YAu2Ga [R-3m]; DFT-r2SCAN; mean Bader charge (Y): 1.83 e; mean Bader charge (Au): -1.09 e; mean Bader charge (Ga): 0.34 e